{"compound": "ordered Ge0.5Si0.5O2 (001)", "space_group": "P21/c, #14", "system": "film 7.0 angstroms in thickness", "method": "PBE+D3(BJ)", "ionization energy [eV]": 6.94}
{"compound": "alpha-TeO2 (001)", "system": "film 7.4 angstroms in thickness", "method": "PBE", "ionization energy [eV]": 5.73}
{"compound": "Si-I (111)", "system": "6.3-Å-thick slab passivated with hydrogen", "method": "HSE06@PBE", "ionization energy [eV]": 5.25}
{"compound": "ordered InTe0.5Se0.5", "system": "nanosheet", "method": "PBE+D3(BJ)", "remark": "doubtful", "ionization energy [eV]": 5.45}
{"compound": "ordered Sc0.5Al0.5N (10-10)", "space_group": "R-3m, #166", "system": "film 4.4 angstroms in thickness", "method": "HSE06", "ionization energy [eV]": 3.95}
{"compound": "In2GaAs3 (100)", "space_group": "Imm2, #44", "system": "film 6.3 angstroms in thickness", "method": "PBE", "ionization energy [eV]": 4.88}
{"compound": "K3Sb", "space_group": "P63/mmc", "system": "(0001) surface, 10.7 Å film", "method": "HSE06@PBE", "ionization energy [eV]": 2.72, "observed": "K3Sb (phase not stated): ionisation energy = 2.6 eV (film, photoelectric threshold energy, photoemission threshold)"}
{"compound": "As2O3", "space_group": "P21/c", "system": "sheet, 2 layers", "method": "LDA", "ionization energy [eV]": 6.01}
{"compound": "zinc blende InP (110)", "system": "film 10.5 angstroms in thickness", "method": "HSE06@PBE", "ionization energy [eV]": 5.58, "observed": "ionisation energy = 5.69 eV (zincblende, (110) face, 300 K, photoemission)"}
{"compound": "6H-ZnS (10-10)", "space_group": "P63mc, #186", "system": "film 4.4 angstroms in thickness", "method": "PBE+D4", "ionization energy [eV]": 4.87, "observed": "ZnS (phase not stated): ionisation energy = 7.6 eV"}
{"compound": "ordered Hf0.5Ti0.5S2 (010)", "space_group": "Pc, #7", "system": "film 17.9 angstroms in thickness", "method": "PBEsol", "ionization energy [eV]": 5.92}
{"compound": "BiSbSe3", "space_group": "R3m, #160", "system": "nanosheet, 2-layer slab", "method": "HSE06@PBE", "remark": "doubtful", "ionization energy [eV]": 5.45}
{"compound": "Sn2Sb2SeTe4 (010)", "space_group": "Cm, #8", "system": "film 6.1 angstroms in thickness", "method": "PBE", "ionization energy [eV]": 4.25}
{"compound": "chalcopyrite CaGeN2 (110)", "system": "film 5.7 angstroms in thickness", "method": "PBEsol+D3(BJ)", "ionization energy [eV]": 4.40}
{"compound": "half-Heusler ZrCoSb", "space_group": "F-43m", "system": "(110) surface, 8.6 Å film", "method": "PBE", "ionization energy [eV]": 3.99}
{"compound": "rutile-type ZrO2 (001)", "space_group": "P42/mnm, #136", "system": "film 4.8 angstroms in thickness", "method": "PBEsol", "ionization energy [eV]": 4.69}